In3Al2As2Sb3 (space group Cm) (-1% (001) biaxial strain) was studied in HSE06 hybrid DFT, where its distance from arsenic to the furthest atom in its first coordination sphere equals 2.671 Å and its lattice strain perpendicular to the (001) planes equals 0.844 %. Within HSE06 hybrid DFT, K3NaAu2As2 (space group Pm) (at 8 GPa) is found to have a distance from arsenic to the furthest atom in its first coordination sphere of 2.480 Å and a ΔV/V_0 of -18.67 %. Li4Sr4As3P (space group Pm) (P = 2 GPa) was studied in HSE06 hybrid DFT, where its distance from arsenic to the furthest atom in its first coordination sphere equals 3.205 Å and its ΔV/V_0 equals -4.356 %. RhAs (space group Pnma) (-1.6% strain applied along the [001] axis) was studied in r2SCAN meta-GGA, where its distance from arsenic to the furthest atom in its first coordination sphere equals 2.600 Å and its average lateral strain equals 0.539 %. Sr2Ni2As2N (space group C2/m) (+1% strain applied along the [001] axis) was studied in r2SCAN meta-GGA, where its distance from arsenic to the furthest atom in its first coordination sphere equals 2.392 Å and its average lateral strain equals -0.213 %. In3GaAs2Sb2 (space group Pmm2) (+1% strain applied along the [010] axis) was studied in r2SCAN meta-GGA, where its distance from arsenic to the furthest atom in its first coordination sphere equals 2.680 Å and its average lateral strain equals -0.268 %.